DFT results

## yttrium oxyborate (Y₃BO₆) (#62), (111) surface
r2SCAN results
E_surf: 1.25 J/m2

## Cu3MoAsSe3 (Pma2)
r2SCAN results
net spin moment: 0.00 μB/atom

## Ti₂W₃N₅ (#40)
r2SCAN results
B0: 368 GPa

## LaLu₃Cr₆O₂₄ (#5), Agᵢ
r2SCAN results
ΔV_rel(Ag_i): 3.0 Å³
change in total magnetic moment of the cell on adding one Ag atom: 0.83 Bohr magnetons

## La₂Pt₆Si(10-17) surface (#166)
LDA results
E_surf: 1.57 J/m2

## Ge₁₀Se₁₇F₆ (#5)
r²SCAN+rVV10 results
net spin moment: 0.00 μB/atom

## ScTi₅N₄(22-1) surface (#2)
r2SCAN results
E_surf: 1.71 J/m2

## K₄O(SO₄) (#36)
HSE06 results
theoretical bandgap energy: 2.99 eV